First-principles data

bare monoclinic HfO2(001), N atom (in C2H6N; bonded to 2 C, and to Hf of the surface) of reacted SiH(NMe2)3 (split into C4H13N2Si (on Hf and O) and C2H6N (on Hf)), coverage 0.95 per nm²
functional: HSE06 ΔSCF on r2SCAN+rVV10 geometries
remark: not checked against measurements; the surface is metastable, as it has a lower form; other products may be lower
chemical shift ΔEb of the N 1s core level relative to N with 2 C and one Si as bonded neighbours in an isolated HSi(NMe2)3 molecule: -0.79 eV